First-principles data

crystal	symmetry	case	theory	remark	result
Sn$_3$Sb$_4$	P-43m, cubic	neutral antisite Sb on the Sn sublattice (Sb$_{\mathrm{Sn}}$), 28-atom supercell	DFT (r2SCAN)	-	computed gap between the highest occupied and lowest unoccupied levels 0.000 eV
Al$_3$Ga$_3$N$_2$P$_4$	Pm, monoclinic	Ge-for-Ga substitution (Ge$_{\mathrm{Ga}}$) (next to 3 N), 1 of 6 replaced	revTPSS	-	computed gap between the highest occupied and lowest unoccupied levels 0.000 eV
Zn3V2O8	Cmce	Ti substituting for Zn (site 2 of 2), 1 in 6	DD-r2SCANH	-	computed gap between the highest occupied and lowest unoccupied levels 2.703 eV; M$_{tot}$ per cell 2 μB; maximum spin magnetic moment on a single atom 0.772 μB
ordered InP$_{0.5}$Sb$_{0.5}$	P1, triclinic	neutral In-site vacancy (V$_{\mathrm{In}}$) (site 2 of 4), 32-atom supercell	optPBE-vdW	-	computed gap between the highest occupied and lowest unoccupied levels 0.000 eV
HgGaSbTe	R3m	Se substituting for Te, 6.25% Se	DFT (PBEsol)	-	computed gap between the highest occupied and lowest unoccupied levels 0.000 eV
CuSr$_2$P$_2$O$_8$	C2/m, monoclinic	neutral native O interstitial (O$_{\mathrm{i}}$), 26-atom supercell	HSEsol	not the ground state	computed gap between the highest occupied and lowest unoccupied levels 3.336 eV; M$_{tot}$ per cell 2 μB; maximum spin magnetic moment on a single atom 0.769 μB
ilmenite-type MgSiO$_3$	-	Mo-for-Mg substitution (Mo$_{\mathrm{Mg}}$), 1 of 8 replaced	B1WC	doubtful: the run may have ended in a false, metastable or unconverged electronic or spin state	computed gap between the highest occupied and lowest unoccupied levels 0.000 eV
BiLa$_2$SbTe$_2$	P-4m2, tetragonal	neutral antisite Bi on the Te sublattice (Bi$_{\mathrm{Te}}$), 24-atom supercell	r2SCAN+D3(BJ)-ATM	doubtful: the moment doesn't fit the electron count, so bands are partly filled on this k-mesh	computed gap between the highest occupied and lowest unoccupied levels 0.000 eV
scheelite-type VYO$_4$	-	Cu-for-vanadium substitution (Cu$_{\mathrm{V}}$), 1 of 4 replaced	hybrid DFT (HSE06)	-	computed gap between the highest occupied and lowest unoccupied levels 1.232 eV; M$_{tot}$ per cell 4 μB; maximum spin magnetic moment on a single atom 0.876 μB
CoB$_2$SnO$_6$	R-3, rhombohedral	Sb-for-Sn substitution (Sb$_{\mathrm{Sn}}$), 1 of 4 replaced	HSEsol	-	computed gap between the highest occupied and lowest unoccupied levels 1.123 eV; M$_{tot}$ per cell 11 μB; maximum spin magnetic moment on a single atom 2.721 μB
Cs$_4$AsI	R-3m, rhombohedral	neutral Cs-site vacancy (V$_{\mathrm{Cs}}$) (next to 1 As), 24-atom supercell	DFT-LDA	-	computed gap between the highest occupied and lowest unoccupied levels 0.000 eV
Al$_3$InAsSb$_3$	Amm2, orthorhombic	Ge-for-Al substitution (Ge$_{\mathrm{Al}}$) (next to 1 As and 3 Sb), 1 of 12 replaced	rev-vdW-DF2	-	computed gap between the highest occupied and lowest unoccupied levels 0.000 eV
CaSnO3	R-3	Mo substituting for Sn, 1 in 6	r2SCAN+rVV10	doubtful: the run may have ended in a false, metastable or unconverged electronic or spin state	computed gap between the highest occupied and lowest unoccupied levels 0.000 eV
SnGe$_6$	P-1, triclinic	Al-for-Sn substitution (Al$_{\mathrm{Sn}}$), 1 of 4 replaced	DFT (r2SCAN)	-	computed gap between the highest occupied and lowest unoccupied levels 0.000 eV
chalcopyrite InCuSe$_2$	I-42d, tetragonal	-	SG4	-	computed gap between the highest occupied and lowest unoccupied levels 0.000 eV
Cd$_8$Sr$_{12}$GeP$_{15}$	Cm, monoclinic	-	DFT (PBEsol)	-	computed gap between the highest occupied and lowest unoccupied levels 0.000 eV